Computed values

Crystal  System  Method  Remark  Result
AlN(0001) with 0.75 F per top-layer Al atom  surface Al atom (bonded to H and 3 N; 1.9 Å below the adsorbate-free surface's top heavy atom) beside intact adsorbed SiH4, coverage 1.00 per nm²  PBEsol ΔSCF on r2SCAN+rVV10 geometries  its lab check passed, but had no case like this; the slab has an unscreened polarization field; the slab's own field lowers the top's lines by roughly 0.55 eV against the substrate's; its calibration, in a metal, may not carry over; a bond of the surface opens  E_B(Al 2p3/2) (adsorbate-free surface E_vac = 0, calibrated to one experimental line) 80.12 eV
bare Co(0001)  Al atom (bonded to 3 Cl, and to Co of the surface) of intact adsorbed AlCl3, coverage 1.19 per nm²  PBEsol ΔSCF on r2SCAN+rVV10 geometries  its lab check passed, but had no case like this; its calibration, in a metal, may not carry over; at best metastable, as a reacted form is lower  Al 2p3/2 BE (vs. E_F, one-point calibration to experiment) 73.70 eV